Calculated properties

SrCoRuO5 (space group C2/c) / r²SCAN / heat of formation -1.7 eV per atom
V₇W (space group Im3̄m, no. 229) / r²SCAN / site magnetic moment (max.) 0.59 μB / saturation magnetisation μ_0M_s 0.00 T / absolute DOS spin polarization at EF 0.00 % / energy change from FM to the most stable non-FM ordering -5 meV per magnetic atom
ScHf₂NbCo₈ (space group R3m, no. 160), (101̄7) surface plane / r²SCAN / E_surf 2.5 J/m²
TbSBr (space group P21/c) / r²SCAN+rVV10 / average volume per atom 26 Å³/atom